Calculated properties

rev-vdW-DF2 run on CaRuRhC₂(100) slab [No. 119], 14.8 Å film finished: vacuum work function = 4.94 eV
BEEF-vdW run on AgCu₃(110) slab [No. 123], 7.6 Å film finished: vacuum work function = 4.56 eV